{"formula": "orthorhombic KGeO(AsO4)", "sg": "#64", "xc": "r2SCAN", "density [g/cm³]": 4.55, "cohesive energy [eV/atom]": 4.43}
{"formula": "tetragonal Fe5Al3B2", "sg": "#127", "xc": "r2SCAN", "density [g/cm³]": 5.90, "energy above competing phases [meV/atom]": 114, "cohesive energy [eV/atom]": 4.81, "states at Fermi level [per eV per atom]": 0.43}
{"formula": "Magnéli phase V5O9", "xc": "r2SCAN", "density [g/cm³]": 4.74, "energy above competing phases [meV/atom]": -1, "cohesive energy [eV/atom]": 6.16, "states at Fermi level [per eV per atom]": 0.27}
{"formula": "trigonal MgZn2N2", "sg": "#164", "xc": "r2SCAN", "density [g/cm³]": 5.60, "energy above competing phases [meV/atom]": 33, "cohesive energy [eV/atom]": 3.16}
{"formula": "monoclinic Zr3ON", "sg": "#12", "xc": "r2SCAN", "density [g/cm³]": 6.98, "cohesive energy [eV/atom]": 6.81, "states at Fermi level [per eV per atom]": 0.428}
{"formula": "rhombohedral ZnHfO3", "sg": "#161", "xc": "r2SCAN", "density [g/cm³]": 8.40, "energy above competing phases [meV/atom]": 70, "cohesive energy [eV/atom]": 6.14}
{"formula": "orthorhombic Lu7Bi8ScO32", "sg": "#23", "xc": "B3LYP", "density [g/cm³]": 9.28, "energy above competing phases [meV/atom]": 71}
{"formula": "hexagonal Mg4Pt2AlSi", "sg": "#187", "xc": "r2SCAN", "density [g/cm³]": 6.52, "energy above competing phases [meV/atom]": -13, "cohesive energy [eV/atom]": 4.03, "states at Fermi level [per eV per atom]": 0.15}